Calculated properties

With PBEsol, we obtain for tetragonal Zn₅ZrMg₄ (110) (P4/mmm) (4.5 Å film) a workfunction of 3.63 eV.